Crystal, Symmetry, System, Method, Remark, Result
marcasite-type RuTe2, Pnnm, -, r2SCAN, -, specific heat capacity at 300 K 0.201 J/g·K
trigonal Sb2Te3, "P-3m1, No. 164", -, r2SCAN+rVV10, -, rms vibrational amplitude of antimony in the c direction at 298 K 0.142 Å; root-mean-square displacement of antimony perpendicular to the c axis at 298 K 0.109 Å; rms vibrational amplitude of tellurium in the c direction at 298 K 0.116 Å; root-mean-square displacement of tellurium perpendicular to the c axis at 298 K 0.104 Å
monoclinic NbSe2Br2, "C2/m, No. 12", -, r2SCAN+rVV10, -, 1D u_rms(Nb) at 298 K 0.092 Å; 1D u_rms(Se) at 298 K 0.117 Å; 1D u_rms(Br) at 298 K 0.112 Å
triclinic ZnIn2Se3S, "P1, No. 1", -, r2SCAN+rVV10 and r2SCAN, signs depend on the cell's orientation, piezo coefficient d21 -0.9 pC/N; piezo coefficient d22 1.1 pC/N; piezo coefficient d23 -0.2 pC/N; piezo coefficient d24 -3.0 pC/N; piezo coefficient d25 7.2 pC/N; piezo coefficient d26 0.0 pC/N
triclinic C5H5N2NaO4, "P-1, No. 2", -, r2SCAN+SOC, -, ratio of electrical conductivity to relaxation time at 900 K without doping 3.4e-05 ×10¹⁸ per Ω m s
monoclinic MnSb2S4, -, -, r2SCAN+rVV10, -, specific heat at constant volume at 298 K 0.382 J/g·K
rhombohedral ScAlCO, "R-3m, No. 166", at T = 600 K, r2SCAN, -, third-order anharmonic force in classically sampled thermal configurations as a percent of the harmonic force 20; percent of heat-carrying phonon scattering due to four-phonon processes 9; tunnelling contribution as a percentage of thermal conductivity 7
Ni(ClO4)2, R-3, -, r2SCAN+rVV10, -, Ni phonon band center 208 cm⁻¹; Cl phonon band center 659 cm⁻¹; O phonon band center 504 cm⁻¹